Crystal	Case	Theory	Remark	Quadrupole coupling C_Q of ⁶⁷Zn [MHz]
low-density a-InGaZnO$_4$ model with ρ = 5.53 g·cm⁻³	Zn atom (bonded to 4 O; 2.96 Å from the defect) at an O vacancy holding one H (charge +1; as H on metal; the missing O was bonded to 1 In and 2 Ga; nearest metals Ga at 1.7 Å, In at 2.2 Å, Ga at 2.5 Å, Zn at 3.0 Å and Ga at 3.5 Å)	LAK on r2SCAN geometries	such values missed their lab check; a learned potential made the glass	-14.6